Calculated properties

[optB88-vdW//r2SCAN+rVV10] methylated amorphous SiO2 (a model of SiOCH), with 2.8 Si-CH3 and 1.4 OH per nm², reaction O-[C3H9Si]* + SiH2I2 → O-SiH2I* + [C3H9Si]I at a full inhibitor layer of (dimethylamino)trimethylsilane (bound by SiMe3(NMe2) + H* → SiC3H9* + C2H7N; 0.7 per nm²), 1.45 nm² cell (remark: not checked against measurements; one patch of a glass that a learned potential made; the slab may have a lower form): apparent activation energy relative to the separated reactants = 1.58 eV, activation barrier from the adsorbed state = 2.30 eV, reaction energy from the separated reactants to the adsorbed products = -0.50 eV, overall reaction energy, separated reactants to separated products = 0.08 eV